Computed values

3-fold V_O beside the dopant in Al-doped polar HfO2 with Δμ(O) = −2 eV | VASP (PBEsol, Makov-Payne) | depth of the first electron: 1.19 eV | relaxation energy of the first electron: 1.03 eV | optical depth of the first electron: 2.22 eV | correlation energy U: 0.172 eV | binding energy: 1.19 eV